Calculated properties

A defect pair of a Mg dopant on a Si site and a P dopant on a Si site in α-quartz silicon dioxide was studied in HSE06 (remark: the host may rearrange around Mg_Si–P_Si(+2); the host may rearrange around Mg_Si(+1); a lower state of Mg_Si(+1) may be missing), where its pair binding energy ((Mg(Si)–P(Si))•• from Mg(Si)• + P(Si)•, energy cost of separating the pair) equals 0.50 eV.
Within r2SCAN, wurtzite-derived Zn3MoN4(110) surface (Zn termination above N and Zn, from the bulk band edges) is found to have an E_vac − E_VBM of 5.57 eV.